Computed values

Compound	Case	Method	Remark	ΔE$_{seg}$ from the slab center, negative if favorable [eV per Mg]
unsupported 6-cation-layer ZrO$_{2}$ (101) slab cleaved from the tetragonal P42/nmc phase	indexing cell: 3.6 × 3.6 × 5.2 Å, surfaces: bare, defects per 45 Å² cell: 1 Mg_Zr and 1 V_O, dopant position: outermost cation layer	r²SCAN on r²SCAN+rVV10 geometries	the same calculation in r2SCAN+rVV10 missed its lab check; the doped film is only metastable with the dopants in the middle; includes a rearrangement of a face with the dopants in the middle	-1.032
a free-standing (001) film of 6 cation layers cut from polar orthorhombic (Pca21) Hf0.5Zr0.5O2	polar axis c, Hf and Zr in alternate planes, 1×2 cell, with 2 × (OH⁻ added on the positive face and H⁺ added on the negative face), doped with 1 Mg for Hf and 1 O vacancy per 53 Å² cell, dopants in the outermost cation layer at the polarization's positive face	LDA on r²SCAN+rVV10 geometries	the same calculation in r2SCAN+rVV10 missed its lab check; the doped film is only metastable with the dopants in the middle; includes a rearrangement of a face with the dopants in the middle	-0.614
wurtzite ZnO (10-10) slab model (space group P63mc, 6 cation layers, no substrate)	2×1 cell, bare, 1 Mg_Zn per 34 Å² cell, dopants in the second cation layer	one-shot HSE06 on r²SCAN+rVV10 orbitals and geometries	the same calculation in r2SCAN+rVV10 missed its lab check	0.006
unsupported 6-cation-layer (100) slab cleaved from ferroelectric o-HfO$_{2}$ (Pca21)	c as the polar axis, adsorbate-free 1×2 supercell of area 51 Å² containing 1 Mg_Hf and 1 V_O, dopants in the second cation layer from the surface	one-shot HSE06 on r²SCAN+rVV10 orbitals and geometries	the same calculation in r2SCAN+rVV10 missed its lab check; the doped film is only metastable with the dopants in the middle; includes a rearrangement of a face with the dopants in the middle	-0.761